{"compound": "MnSn", "space_group": "P6/mmm", "system": "(10-10) surface, 16.9 Å film", "method": "HSE06", "remark": "doubtful", "work function [eV]": 4.3}
{"compound": "TaPd2", "space_group": "Immm", "method": "BEEF-vdW", "density of states within about 0.4 eV of the Fermi level [states/eV per atom]": 0.617}
{"compound": "ZnHg2O3", "space_group": "Cmc2_1, #36", "system": "(100) facet, 5.3 Å thick film", "method": "r2SCAN", "ionization energy [eV]": 5.5}
{"compound": "MoW3Se6Te2", "space_group": "Cm, #8", "system": "I_Te center, 1 of 4 replaced", "method": "TPSS", "remark": "doubtful: it includes the strain energy of another functional's geometry", "substitution energy [eV]": 1.2}
{"compound": "Cu2HgSiS4", "space_group": "Pmn21", "system": "Mn substituting for Si, 1 in 4", "method": "HSE12s", "net spin moment of the cell [μB]": 3}
{"compound": "double perovskite YBa2SbO6", "space_group": "Fm-3m, #225", "system": "Mo_Sb center, 1 of 4 replaced", "method": "rMS-RPBEl", "remark": "doubtful: it includes the strain energy of another functional's geometry", "substitution energy [eV]": -0.7}
{"compound": "Sr2RuH6", "space_group": "Fm-3m", "system": "(111) surface, 13.0 Å film", "method": "r²SCAN+SOC", "electron affinity [eV]": 0.8}
{"compound": "Zr4MgN5", "space_group": "I4/m, #87", "method": "PBEsol", "density of states within about 0.4 eV of the Fermi level [states/eV per atom]": 0.222}
{"compound": "ScNi5Al4", "space_group": "P4/mmm", "system": "(110) surface, 6.1 Å film", "method": "HSE06", "calculated band gap [eV]": 0.0}
{"compound": "Na3NbSe4", "space_group": "I-43m", "system": "(001) surface, 7.4 Å film", "method": "HSE06", "mean distance to the nearest neighbour [Å]": 2.618, "distance between the film's outermost nuclei [Å]": 7.672, "shortest distance between two atoms [Å]": 2.376}
{"compound": "MoWS3Se", "space_group": "Pmc2_1, #26", "system": "free-standing 2D crystal, 1 monolayer", "method": "optB88-vdW", "remark": "doubtful", "ionization energy [eV]": 6.1}
{"compound": "Ti4C2AsP", "space_group": "P-6m2, #187", "system": "(11-20) facet, 4.7 Å thick film", "method": "PBEsol", "work function [eV]": 4.0}
{"compound": "ordered PdIn0.5Ga0.5", "space_group": "P4/mmm, #123", "system": "Si_In center, 1 of 8 replaced", "method": "PBEsol", "density of states within about 0.4 eV of the Fermi level [states/eV per atom]": 0.330}
{"compound": "ScY4Se4", "space_group": "I4/m, #87", "system": "La_Y center, 1 of 16 replaced", "method": "HSE06", "density of states within about 0.4 eV of the Fermi level [states/eV per atom]": 0.541}
{"compound": "GaInSrO4", "space_group": "Imma, #74", "method": "r²SCAN+D3(BJ)-ATM", "hole mass (harmonic mean over directions) [m_e]": 2.266, "highest zone-centre vibration of the computed cell [cm⁻¹]": 653.1, "energy of mixing from SrIn2O4 and SrGa2O4 in the Fd-3m structure [meV/atom]": 7.316}
{"compound": "Sn2Ge6SeS3Te4", "space_group": "Pm", "method": "GW (G0W0 from PBEsol)", "remark": "doubtful: the k-points may have missed a band edge, or a crossing of bands", "calculated band gap [eV]": 0.3}